An O atom (bonded to 2 In and 2 Zn; 3.80 Å from the defect) at an O vacancy holding two H (charge +2; as one H on metal and a hydroxyl; the missing O was bonded to 2 In and 2 Zn; nearest metals Zn at 1.9 Å, In at 2.2 Å, In at 2.2 Å, Zn at 2.6 Å and Zn at 3.5 Å) in a-InGaZnO (In:Ga:Zn = 2:1:1) was studied in r2SCAN meta-GGA (remark: not checked against measurements; a learned potential made the glass; without the cell's charged background, about 0.2 eV higher per unit of positive charge; with the core hole its sign may differ), where its initial-state contribution to the O 1s binding energy shift from the average over O atoms in the defect-free film equals 0.22 eV and its initial-state O 1s core-level binding energy shift relative to the same atom in the defect-free structure equals 0.11 eV.

Within r2SCAN meta-GGA, an O atom (neighbours Zn at 1.97 Å (which has 4 O), Zn at 1.98 Å (4 O), Zn at 2.00 Å (3 O), In at 2.14 Å (5 O); 3.66 Å from the defect) at an O vacancy (charge 0; the missing O was bonded to 1 In and 3 Zn; nearest metals Zn at 1.6 Å, Zn at 1.7 Å, In at 2.2 Å, Zn at 2.6 Å and Zn at 3.1 Å) in amorphous ternary oxide containing indium and zinc in a mole ratio of 1 to 5 (remark: not checked against measurements; a learned potential made the glass; with the core hole its sign may differ) is found to have an initial-state contribution to the O 1s binding energy shift from the average over O atoms in the defect-free film of 0.57 eV and an initial-state O 1s core-level binding energy shift relative to the same atom in the defect-free structure of 0.33 eV.

An O atom (bonded to 3 Ga; 1.85 Å from the defect) at an O vacancy (charge +2; the missing O was bonded to 3 Ga; nearest metals Ga at 1.8 Å, Ga at 2.2 Å, Ga at 2.4 Å, Ga at 2.4 Å and Ga at 3.2 Å) in amorphous Ga₂O₃ was studied in r2SCAN meta-GGA (remark: not checked against measurements; a learned potential made the glass; includes a lasting rearrangement of the glass; without the cell's charged background, about 0.2 eV higher per unit of positive charge; with the core hole its sign may differ), where its initial-state contribution to the O 1s binding energy shift from the average over O atoms in the defect-free film equals 0.25 eV and its initial-state O 1s core-level binding energy shift relative to the same atom in the defect-free structure equals 0.22 eV.

Within r2SCAN meta-GGA, an O atom (bonded to 1 In, 1 Ga and 2 Zn; 3.52 Å from the defect) at an O vacancy (charge 0; the missing O was bonded to 2 In and 1 Zn; nearest metals Zn at 1.7 Å, In at 1.8 Å, In at 2.2 Å, Zn at 2.7 Å and Zn at 3.1 Å) in amorphous InGaZnO4 (remark: not checked against measurements; a learned potential made the glass; with the core hole its sign may differ) is found to have an initial-state contribution to the O 1s binding energy shift from the average over O atoms in the defect-free film of 0.45 eV and an initial-state O 1s core-level binding energy shift relative to the same atom in the defect-free structure of -0.13 eV.